Calculations on MoOCl4 adsorbed on a-SiO2 (F coverage: 4.1 nm⁻²) (supercell area 1.45 nm², p_gas = 10 Pa) with transition-state theory on ωB97M-V//r²SCAN+rVV10 (remark: not checked against measurements; one patch of a glass that a learned potential made; the slab has a lower form) yield a log10(θ) at adsorption-desorption equilibrium for the intact molecule, 250 °C, reactions ignored of -6.4.